Simulation summary

## wurtzite ZnO with 8.33% Cd on the cation sublattice, (0001) film at 0% biaxial strain, one quasi-random Zn44Cd4O48 cell
r2SCAN+rVV10 results
Zn effective coordination number: 4.0
average bond length lav of Zn: 1.969 Å
Cd effective coordination number: 4.0
average bond length lav of Cd: 2.166 Å
O effective coordination number: 3.9
average bond length lav of O: 1.978 Å